DFT results

## Ba₅Hg (space group C2/m)
DFT-r2SCAN results
DOS near EF (about ±0.2 eV): 1.188 states/eV per atom
isotropic shear modulus μ (Hill approximation): 6.81 GPa
VRH Young's modulus: 16.80 GPa
Hill-averaged Poisson ratio: 0.234
speed of sound (longitudinal, polycrystalline): 2.096 km/s
vt (polycrystal): 1.234 km/s

## Rb₃K₂LiSb₂ (space group R-3m)
PET-OMat-S+D3(BJ) (machine-learned potential) results
isotropic shear modulus μ (Hill approximation): 6.98 GPa
VRH Young's modulus: 17.88 GPa
C11: 28.72 GPa
C12: 9.52 GPa
C13: 2.90 GPa
C33: 33.97 GPa